Computed values

[r²SCAN+rVV10] hydroxylated α-cristobalite SiO2(101) (single silanols, 4.9 OH/nm²), band of the antisymmetric C-H stretch of CH2 bonded to C and Zn (mixed with the antisymmetric C-H stretch of CH3 bonded to C; one mode per cell) at the reacting site after the step Hf-O-H* + ZnEt2 → Hf-O-ZnEt* + C2H6 (earlier: HfCl4 binds at O-H and loses Cl as HCl, then H2O replaces the grafted group's Cl with OH, releasing HCl (three times)), slab model with a cell area of 1.6 nm² (remark: such values missed their lab check in r2SCAN+rVV10; the product may have lower forms): harmonic wavenumber = 3055 cm-1, anharmonic wavenumber (Morse estimate) = 2921 cm-1, harmonic wavenumber with D in place of H = 2257 cm-1
[rev-vdW-DF2] bare Mo(110), band of the antisymmetric deformation of CH3 bonded to N (the higher in wavenumber of 2 such; 2 modes per cell) at the reacting site before the step NMe2* → NMe* + CH3* (earlier: NMe2 is adsorbed alone), 1.1 nm² cell (remark: such values missed their lab check in r2SCAN+rVV10): harmonic wavenumber (intensity-weighted mean) = 1431 cm-1